With r2SCAN+rVV10, we obtain for the band of the O-H stretch of OH bonded to Si (2 modes per cell) at the reacting site before the step O-H* + SiMe3(OMe) → O-SiMe2(OMe)* + CH4 on amorphous SiO<sub>2</sub> with 4.1 OH/nm² (A<sub>cell</sub> = 1.5 nm²) (remark: such values missed their lab check in r2SCAN+rVV10; one small patch, and a learned potential made the glass) a harmonic wavenumber of the lowest mode in the band of 3844 cm^-1 and a max. harmonic freq. in the band of 3850 cm^-1. With optB88-vdW on rev-vdW-DF2 geometries, we obtain for an ordered monolayer of the carboxylic acid C7HF5O2 (R-COOH → RCOO* + ½ H2, R = pentafluorophenyl) on pristine Ta(110) (4.35 × 10¹⁴ molecules/cm², 2 per cell) (remark: not checked against measurements; a carboxylate has bent over, and binds through its carbon too) a reaction energy per molecule relative to the uncoated surface and gas-phase molecules (negative = favorable) of -3.94 eV. With LAK on r2SCAN geometries, we obtain for a Ga atom (bonded to 5 O; 3.95 Å from the defect) at an O vacancy (charge 0; the missing O was bonded to 2 Ga and 1 Zn; nearest metals Ga at 1.6 Å, Ga at 1.6 Å, Zn at 2.3 Å, Ga at 2.9 Å and Ga at 3.2 Å) in a-GaZnO (Ga:Zn = 5:1) (remark: such values missed their lab check; a learned potential made the glass) a ⁷¹Ga QCC (C_Q) of -11.3 MHz. Calculations on an O atom (of a hydroxyl; neighbours Zn at 2.04 Å (which has 4 O), Zn at 2.12 Å (5 O), Zn at 2.34 Å (4 O); H at 0.995 Å; 1.0 Å from the defect) at interstitial H (charge -1; as a hydroxyl; nearest metals Zn at 2.3 Å, Zn at 2.4 Å, Zn at 2.5 Å, Ga at 2.5 Å and Zn at 2.7 Å) in a-GaZnO (Ga:Zn = 1:5) with HSE06 on r2SCAN geometries (remark: such values missed their lab check; a learned potential made the glass; metals trap two of the electrons, and in HSE06 such forms are almost never as stable as charge +1; includes a lasting rearrangement of the glass; the sign means little, as η is near 1) yield a C_Q(¹⁷O) of -3.54 MHz and an EFG tensor asymmetry of 0.90. Calculations on Ru(acac)2(CO)2 adsorbed on Al-terminated RuAl(100) precovered with 14.9 Al per nm² (1.61 nm² cell, acac: acetylacetonate) with r2SCAN+rVV10//rev-vdW-DF2 (remark: the same calculation in rev-vdW-DF2 missed its lab check on clean surfaces; the program warned about an electronic state; an adsorbed state may be short-lived; the layer is metastable; the clean surface was searched harder than the layer; it binds differently on the clean surface) yield an E<sub>ads</sub> − E<sub>ads</sub>(clean surface), positive if weaker of 2.79 eV. With r²SCAN, we obtain for the Al–Li complex (Al<sub>Ga</sub>–Li<sub>Ga</sub>) in GaN (total magnetic moment 2 μB for q = 0 and 1 μB for q = -1) (remark: from an extrapolated curve; such values missed their lab check) a lattice relaxation energy in charge state 0, starting from the relaxed structure of charge state -1 of 0.23 eV and a Huang–Rhys factor on the q = 0 potential energy surface, starting from the q = -1 structure of 4.8. Calculations on interstitial Ag in a bond-switching model of normal-density amorphous SiO<sub>2</sub> (q = +1 e, Fermi level in mid-gap, arithmetic mean over the global-minimum sites of the cells) with DD-PBE0 on r2SCAN geometries (remark: not checked against measurements; the glass is a bond-switching model) yield a solution energy with a gas-phase Ag atom as reference of -1.59 eV. Calculations on CH<sub>2</sub>C adsorbed on θ-CuAl<sub>2</sub>(101) (Al/Cu-terminated) with r2SCAN+rVV10//rev-vdW-DF2 (remark: the same calculation in rev-vdW-DF2 missed its lab check; the surface itself rearranges) yield a reaction energy of formation from gaseous CH<sub>4</sub> and gaseous H<sub>2</sub> of 3.11 eV. With LDA on r2SCAN+rVV10 geometries, we obtain for a tetragonal BaTiO<sub>3</sub>(001) thin film (space group P4mm) with platinum (001) top and bottom electrodes shorted together (17 cation planes thick, ending in TiO2, fcc Pt strained to fit the film, abrupt single-domain model, with Hf in place of all the outermost cations at its top interface, polarized toward the top interface, reached by spontaneous reversal from the opposite polarity) (remark: the same calculation in HSE06 missed its lab check; a band edge may be pinned at the Fermi level) an E<sub>C</sub> − E<sub>F</sub> at the interface that the polarisation points away from of 0.25 eV, an electron barrier height for polarization directed toward the interface of 0.32 eV, a hole SBH at the interface on the tail side of the polarization vector of 1.53 eV and a Schottky barrier for holes Φ<sub>Bp</sub> (P toward the contact) of 1.46 eV. With r2SCAN+rVV10//rev-vdW-DF2, we obtain for cyclo[C(CHCH)CH(O)CHCHCH]_ad + O_ad → cyclo[C(CHC)CH(O)CHCHCH]_ad + OH_ad on the (100) surface of Rh (remark: not checked against measurements) a ΔE<sub>r</sub> (each adsorbed species calculated separately) of -0.10 eV. With harmonic transition-state theory on rev-vdW-DF2, we obtain for the reaction tmm* → CH2C(CH)CH2* + H* on Hf/N-terminated HfN(100) (tmm: trimethylenemethane) (remark: this method missed its lab check on barriers) a log10 k<sub>f</sub>(200 °C) in s⁻¹ of -2.3, a log10 k<sub>f</sub>(300 °C) in s⁻¹ of 0.4, a log10 k<sub>f</sub>(400 °C) in s⁻¹ of 2.2 and a 300 °C reverse rate constant per site at unit coverages, log10(k/s⁻¹) of 6.3. Calculations on a Ga-site vacancy close to the SiO<sub>2</sub>/GaN(1-100) interface (in GaN, 6.3 Å from interface 1, bonded to 4 N atoms) with HSE (remark: one site in one model; the defect moves or rebonds away from this site; this method missed its lab check) yield an E<sub>t</sub> − E<sub>v</sub> (+4/+3), GaN of 0.00 eV, a (+4/+3) charge transition level below the CBM of GaN of 3.21 eV, an E<sub>t</sub> − E<sub>v</sub> (+4/+3), a-SiO<sub>2</sub> of 0.89 eV, a (+4/+3) charge transition level below the CBM of amorphous SiO<sub>2</sub> of 6.58 eV, an E<sub>t</sub> − E<sub>v</sub> (+3/0), GaN of 0.86 eV and a (+3/0) charge transition level below the CBM of GaN of 2.35 eV.